We ran transition-state theory on ωB97M-V//r2SCAN+rVV10 (no better than guessing on published processes) on the initial uptake of tetraisopropoxohafnium with no inhibitor on W native oxide (a-WO3 model, OH coverage 4.1 nm⁻²) versus a-SiO2 (OH coverage 4.1 nm⁻²) (at 10 Pa precursor) (remark: r2SCAN+rVV10 missed its lab check on sticking probabilities; first steps on ideal surfaces, not a film's selectivity; one patch of a glass that a learned potential made; the slab has a lower form; this approach missed its lab check on selectivity; uptake on oxidised W may be too high) and found that its log10 of the uptake rate on oxidised W over that on SiO2 (150 °C) is 0.0, its log10 of the uptake rate on oxidised W over that on SiO2 (250 °C) is 0.0 and its log10 of the uptake rate on oxidised W over that on SiO2 (350 °C) is 0.0.